one-shot HSE06 on r²SCAN+rVV10 orbitals and geometries run on T-phase (P42/nmc) HfO2 (101) film with 5 layers of metal ions and vacuum on both sides, indexed on a 3.6 × 3.6 × 5.2 Å cell, with 1 H2O taken up on each face per 45 Å² cell (remark: this method missed its lab check; sensitive to the arrangement of H; the k-mesh can miss a band edge) finished: ionisation energy I from bulk Ev (mean of top and bottom faces) = 7.94 eV
DFT-r2SCAN run on layer-ordered wurtzite AlN with dopants filling adjoining basal planes in succession (Mg on 12.5% and Hf on 12.5% of all cation sites), stress-free, Al36Mg6Hf6N48 cell, single domain (remark: not checked against measurements) finished: piezoelectric coefficient e33 = 1.26 C/m2, piezoelectric coefficient e31 = -0.45 C/m2, piezoelectric coefficient e15 = -0.41 C/m2, e31,eff of a substrate-clamped thin film = -0.88 C/m2
DFT-r2SCAN run on RuAl (Pm-3m), Cu_Al (remark: not checked against measurements) finished: E_f − E_f,min for Cu sites, Ru-rich limit bounded by zero native defect formation energy = 0.26 eV, E_f − E_f,min for Cu sites, Al-rich limit bounded by zero native defect formation energy = 2.16 eV, formation energy above that of the most favorable Cu site, for chemical potentials at the middle of their allowed range = 1.21 eV
HSE06-D3(BJ)//r²SCAN+rVV10 run on Si(001)-(2×1) with all other surface sites capped by Br, reaction Si2H6(g) → SiH3* + SiH3* (dissociative adsorption) at the two atoms of one dimer (bare Si and bare Si), 2.36 nm² cell (remark: r2SCAN+rVV10 missed its lab check on barriers) finished: Ea from the adsorbed state = 0.72 eV, transition state energy with respect to the isolated reactants = -0.08 eV, Ea,rev = 2.68 eV, overall reaction barrier, maximum energy rise from any state to a subsequent state = 0.72 eV
HSE06-D3(BJ)//r²SCAN+rVV10 run on amorphous SiO2 with 4.1 OH per 100 Å² of surface, reaction [C2H3O2]* + HfCp(OMe)3 → OMe* + [C2H3O2]Hf(C5H5)(OMe)2 (HfCp(OMe)3 = (cyclopentadienyl)trimethoxohafnium) at a full inhibitor layer of acetic acid (bound by AcOH + OH* → C2H3O2* + H2O; 3.4 per nm²), 1.45 nm² cell (remark: not checked against measurements; one patch of a glass that a learned potential made; the slab has a lower form) finished: TS energy relative to separated reactants = 0.05 eV, activation barrier relative to the adsorbed state = 0.80 eV, energy change of reaction from isolated reactants to adsorbed products = -1.27 eV, net reaction energy with reactants and products at infinite separation = -0.34 eV
rev-vdW-DF2 run on C5H4CH3(ads) layer on the Rh(111) slab, 1.57 nm² cell finished: Φ at 2.5 adsorbates per nm² = 3.66 eV, average net Bader charge on each adsorbate at 2.5 nm^-2 = -0.25 e, Φ at 3.2 adsorbates per nm² = 3.72 eV, average net Bader charge on each adsorbate at 3.2 nm^-2 = -0.25 e
r²SCAN+rVV10 on rescaled r²SCAN geometries run on TiAl (P4/mmm), N_i, most stable site, N next to 2 Al and 4 Ti, N taken from NH3 with release of H2 (remark: not checked against measurements; run without spin, though r2SCAN would give the crystal moments) finished: dissolution energy neglecting zero-point vibrations = -1.44 eV, heat of solution with the ZPE correction calculated in r2SCAN = -1.86 eV
r²SCAN+rVV10 run on P42/nmc tetragonal Hf0.5Zr0.5O2 containing 6.25% lanthanum and 6.25% tantalum on the metal sites, clamped to the polar phase's (001) plane at -2% biaxial strain, in its own lowest orientation, one quasi-random Hf14Zr14La2Ta2O64 cell (remark: not checked against measurements) finished: orientationally averaged ε∞ = 4.94
RPBE run on Al adatom on a CsCl-type OsAl(111) surface whose outermost layer is aluminum, ideal cut, lowest-energy termination (remark: the same calculation in r2SCAN missed its lab check on pure metals' adatoms; this ideal face wouldn't be stable in equilibrium; uses lower magnetic states in which it wasn't relaxed) finished: energy barrier to migration = 0.85 eV
rev-vdW-DF2 run on bare Cu(111) surface, ordered monolayer of the thiol C7H8S (R-SH → RS* + ½ H2, R = benzyl) (remark: this kind of calculation missed its lab check; without the metal adatoms that real thiolates bind) finished: most stable coverage by energy per molecule (among 3.64, 4.55 and 5.21) = 4.55 molecules/nm²
DFT-PBEsol run on wz-Al0.67Sc0.33N with a cation-site Ga concentration of 8.33%, (0001) film at +1% biaxial strain, one quasi-random Al28Sc16Ga4N48 cell (remark: the same calculation in HSE06 missed its lab check) finished: computed band gap Eg (counting any defect levels) = 2.95 eV
LAK on r²SCAN geometries run on amorphous In-Zn oxide (In:Zn = 1:5), Zn atom (bonded to 4 O; 3.89 Å from the defect) at an O vacancy holding two H (charge +2; as one H on metal and a hydroxyl; the missing O was bonded to 3 In; nearest metals In at 2.1 Å, In at 2.2 Å, In at 2.9 Å, Zn at 3.5 Å and In at 3.6 Å) (remark: such values missed their lab check; a learned potential made the glass) finished: ⁶⁷Zn quadrupolar coupling constant C_Q = 23.1 MHz
ωB97M-V/C-PCM//B3LYP-D4 run on Si(OH)3-N(SiH3)2 + H2O reaction in aqueous solution (H2PO4⁻-assisted Si–N cleavage, silicon nitride cluster model), 3 further explicit waters, etchant at 1 mol/L, associative path (remark: this method missed its lab check; ωB97M-V's Si-N barriers are far below those from measured etch rates) finished: Gibbs free energy of activation ΔG‡ at 25 °C for the greatest climb from the reactants or any previously reached minimum = 85.2 kJ mol⁻¹, base-10 logarithm of the per-bond Eyring rate in s⁻¹ at 25 °C and an etchant concentration of 1 mol L⁻¹ = -2.1
rev-vdW-DF2 run on F/RuSi(110) with mixed Ru/Si termination (CsCl-type), 0.97 nm² cell (remark: not checked against measurements; the surface itself rearranges; may be far too high, as forms that rebuild the surface were set aside) finished: average formation energy per adsorbed species at 16.5 per square nanometre, relative to F2 in the gas phase = -3.24 eV
DFT-r2SCAN run on RhSi (P213), free-standing 0.81 nm thick (111) film, 12 atomic layers, unlike faces with the top one Rh-terminated and cut 0.81 Å above the next Si layer, 300 K, current along [10-1] (remark: not checked against measurements; very sensitive to the Fermi level) finished: ballistic conductance per unit width G/W = 2.67 G₀/nm, ballistic Landauer conductance per cross-sectional area G/A = 0.255 ×10¹⁵ S/m², per-area ballistic conductance ratio (G/A)/(G/A)_bulk = 2.60, (σ/τ)/(σ/τ)_bulk at equal constant τ = 1.30
harmonic transition-state theory on RPBE//rev-vdW-DF2 run on Ti(NH)I3* dissociation to TiNI3* + H* on the TiN(100) surface exposing both N and Ti finished: log₁₀ of the forward rate constant kf (s⁻¹) at 200 °C = -3.5, log₁₀ of the forward rate constant kf (s⁻¹) at 300 °C = -0.7, log₁₀ of the forward rate constant kf (s⁻¹) at 400 °C = 1.3, log10 of the reverse reaction rate per site in s⁻¹ at unit coverages and 300 °C = 6.6
PBEsol with spin–orbit coupling + Landauer transport run on 7.9 C atoms/nm² at the interface between CsCl-type IrAl(110) and CsCl-type IrAl(110), listed from the bottom up, close-packed rows parallel (remark: the same calculation in r2SCAN missed its lab check on sharp joins of pure metals; an idealized interface; a lower structure may exist) finished: Sharvin-corrected specific resistance = 6.45 fΩ m², mean electron reflection probability = 66.0 %, Landauer conductance per unit area = 0.1023 ×10¹⁵ S/m²
ωB97M-V with measured sublimation enthalpies and rev-vdW-DF2's formation energy of the solid run on reaction 3 NiCp2(g) + 2 SiCl4(g) + 7 H2(g) → Ni3Si2(s) + 6 CpH(g) + 8 HCl(g) (remark: this method missed its lab check) finished: reaction enthalpy at 298 K = 1.19 eV
PBEsol on rescaled r²SCAN geometries run on TiSi (Pnma), free-standing 1.09 nm thick (010) film, 6 atomic layers, 300 K, current along [001] (remark: not checked against measurements) finished: ballistic conductance per unit width G/W = 4.01 G₀/nm, ballistic Landauer conductance per cross-sectional area G/A = 0.287 ×10¹⁵ S/m², per-area ballistic conductance ratio (G/A)/(G/A)_bulk = 1.17, (σ/τ)/(σ/τ)_bulk at equal constant τ = 0.623
ωB97X-D3(BJ) run on gaseous NiFCl, name: chlorofluoronickel finished: zero-point energy EZP = 0.081 eV
LAK on r²SCAN geometries run on amorphous phase of In-Ga-Zn-O with 5:1:6 cation stoichiometry, O atom (bonded to 1 In, 1 Ga and 2 Zn; 3.21 Å from the defect) at an O vacancy (charge 0; the missing O was bonded to 1 In, 1 Ga and 2 Zn; nearest metals Ga at 1.5 Å, In at 2.0 Å, Zn at 2.1 Å, Zn at 2.8 Å and Zn at 2.9 Å) (remark: such values missed their lab check; a learned potential made the glass) finished: oxygen-17 quadrupolar coupling C_Q = -2.87 MHz
rev-vdW-DF2 run on the reaction CH3C(O)O* + O* → CH2C(O)O* + OH* on Mo(110) (remark: this method missed its lab check) finished: activation barrier with respect to the separately adsorbed reactants = 1.39 eV
r²SCAN+rVV10 run on wz-GaN with a cation-site La concentration of 33.3%, (0001) film at +2% biaxial strain, one quasi-random Ga32La16N48 cell finished: mean in-plane Born effective charge of Ga (plane normal to c) = 2.75 e, mean Z*33 of Ga (3 ∥ c) = 2.79 e, mean in-plane Born effective charge of La (plane normal to c) = 3.87 e, mean Z*33 of La (3 ∥ c) = 4.02 e, mean in-plane Born effective charge of N (plane normal to c) = -3.12 e, mean Z*33 of N (3 ∥ c) = -3.20 e
BEEF-vdW on rev-vdW-DF2 geometries run on bare Cu2O(111), ordered monolayer of the amine C10H6F17N (R-NH2 → RNH2*, R = 1H,1H,2H,2H-perfluorodecyl), 1.61 molecules per nm², 1 per cell (remark: not checked against measurements; a non-stoichiometric surface may be more stable; includes a rearrangement of the surface; the reference surface relaxed to a lower form) finished: ΔE_rxn per molecule (vs uncoated surface + gas, negative if favourable) = -2.19 eV
r²SCAN+rVV10 run on planar-constrained hexagonal h-Al0.83Sc0.17N with 4.17% of the cations replaced by Lu, stress-free, one quasi-random Al38Sc8Lu2N48 cell finished: mean Bader charge on Al atoms = 2.51 e, mean Bader charge on Lu atoms = 1.92 e, mean Bader charge on Sc atoms = 1.88 e, mean Bader charge on N atoms = -2.38 e
HSE06 on r²SCAN geometries run on amorphous InGaZnO4 cooled from the melt at 270 K/ps, O atom (bonded to 1 In and 2 Ga at 1.85 to 2.08 Å), defect-free, quenched sample 8 (remark: such values missed their lab check; a learned potential made the glass) finished: oxygen-17 quadrupolar coupling C_Q = 5.77 MHz
PBEsol ΔSCF on r²SCAN+rVV10 geometries run on clean W(110) surface, Ru atom (bonded to 7 C, and to 3 W of the surface) of intact adsorbed (2,4-dimethylpentadienyl)(ethylcyclopentadienyl)ruthenium, coverage 0.88 per nm² (remark: not checked against measurements; partly dissociated, with a bond stretched by over 18%; less sure for a transition metal in a compound) finished: core-level Ru 3d5/2 binding-energy shift (relative to Ru bonded to 10 C in gaseous Ru(EtCp)(dmpd), after adding the adsorbate-free surface's work function) = -0.61 eV
r²SCAN+rVV10 run on borophosphosilicate glass (Si28B6P4O75, B:P:Si = 3:2:14), reaction P-O + H2O → P-OH + H-O of one molecule with one P-O bond, mean over 3 typical bonds (remark: barely checked against measurements; the glass is a bond-switching model; probably about 0.2 eV too low, to judge by coupled cluster on molecules; the H passes by way of another atom; includes the molecule's move from another atom, where it may react more easily; at some sites a higher saddle may lie on the way) finished: ETS − E(lowest state of the molecule beside the bond) = 1.86 eV
scalar-relativistic r²SCAN run on free pair of neutral indium and antimony atoms, lowest electronic state found, spin-unrestricted finished: mean-square total spin ⟨S²⟩ at a distance of 1.4 Å = 0.00, mean-square total spin ⟨S²⟩ at a distance of 1.5 Å = 0.00, mean-square total spin ⟨S²⟩ at a distance of 1.6 Å = 0.00, mean-square total spin ⟨S²⟩ at a distance of 1.8 Å = 0.00, mean-square total spin ⟨S²⟩ at a distance of 2 Å = 0.00, mean-square total spin ⟨S²⟩ at a distance of 2.2 Å = 2.01
RPBE run on nitrogen at the coincidence-lattice interface of molybdenum (110) with the tantalum-terminated (0001) face of WC-type TaN, one solute atom per 1.05 nm², matched at 15:14 surface cells, rotated by 0.4°, TaN strained by 1.4% and -0.7% (remark: not checked against measurements; an idealized interface, with no sites tried inside the TaN) finished: E_seg at the most stable segregation site, relative to an interstitial site in bulk Mo (negative if bound) = -2.15 eV
DFT (LDA) run on Hf0.5Zr0.5O2:Y,Gd (P21/c monoclinic), Y on 3.12% and Gd on 3.12% of cation sites, compensating vacancies on 1.56% of O sites, stress-free, one quasi-random Hf15Zr15YGdO63 cell finished: one third of the trace of the static dielectric tensor at fixed strain = 18.1, lowest principal static dielectric constant at constant strain = 15.3, intermediate principal static dielectric constant (strain-clamped) = 18.7, maximum principal static dielectric constant, strain-clamped = 20.4
RPBE//r²SCAN+rVV10 run on pristine NiO(100) surface, reaction Ni* + 2 Hacac(g) → Ni vacancy holding 2 H + Ni(acac)2(g) at a top Ni atom (originally bonded to 5 O), 1.38 nm² cell (remark: r2SCAN+rVV10 missed its lab check on which materials etch; another spin state is close in energy) finished: energy of the overall reaction per atom removed = -0.39 eV